Within optB88-vdW//rev-vdW-DF2, the reaction MoCp(CO)* → Mo(CO)* + (Cp)* on Mo(321) (remark: this method puts whole depositions too far uphill) is found to have a reaction energy (each species adsorbed separately) of 0.15 eV.
CH3CH2OH(a) → CH2CH2OH(a) + H(a) on the Co(0001) facet was studied in r2SCAN+rVV10//rev-vdW-DF2 (remark: not checked against measurements), where its reaction energy (each species adsorbed separately) equals 0.03 eV.
Within r2SCAN+rVV10, the reaction ethanedithiol → HS* + C2H4* + HS* (in which further bonds part too; ethanedithiol = 1,2-ethanedithiol) on clean copper (111) surface (supercell area of 0.88 nm²) (remark: not checked against measurements; other bonds change too) is found to have a reaction energy (from the separated reactants to the adsorbed products) of -2.58 eV.
Within RPBE//r2SCAN+rVV10, the reaction Ru(acac)2(CO)2 → Ru(acac)(CO)2* + acac* (Ru(acac)2(CO)2 = bis(acetylacetonato)dicarbonylruthenium) on clean tungsten (110) surface (supercell area of 1.48 nm²) (remark: not checked against measurements) is found to have a reaction energy (from the separated reactants to the adsorbed products) of -1.43 eV.
Within HSE06-D3(BJ)//r2SCAN+rVV10, the reaction [C2H5O]* + MoCl5 → Cl* + [C2H5O]MoCl4 at a full inhibitor layer of ethanol (bound by EtOH + OH* → C2H5O* + H2O; 5.9 per nm²), less one molecule per cell, on amorphous HfO2 with 6.7 OH per nm² (1.19 nm² cell) (remark: not checked against measurements; in the adsorbed product the ligand only bridges to the surface; one patch of a glass that a learned potential made) is found to have a reaction energy (from the separated reactants to the adsorbed products) of -2.31 eV.
Within optB88-vdW//rev-vdW-DF2, the reaction TaCl5* + AlH2* → TaCl4* + AlH2Cl* on Al-terminated Al3Ta(110) (remark: this method puts whole depositions too far uphill; the program warned about an electronic state) is found to have a reaction energy (each species adsorbed separately) of -1.48 eV.
Within rev-vdW-DF2, MoCl3* → MoCl2* + Cl* on the Si-terminated Mo5Si3(110) surface (remark: this method puts whole depositions too far uphill) is found to have a reaction energy (each species adsorbed separately) of -0.23 eV.
The reaction [C6H17N2Si]* + RuCp2 → C5H5* + [C6H17N2Si]Ru(C5H5)* (RuCp2 = bis(cyclopentadienyl)ruthenium) at a full inhibitor layer of bis(dimethylamino)dimethylsilane (bound by SiMe2(NMe2)2 → SiC6H17N2* + ½ H2; 1.9 per nm²), less one molecule per cell, on clean ruthenium (0001) surface (supercell area of 1.57 nm²) was studied in rev-vdW-DF2//r2SCAN+rVV10 (remark: not checked against measurements), where its reaction energy (from the separated reactants to the adsorbed products) equals 0.23 eV.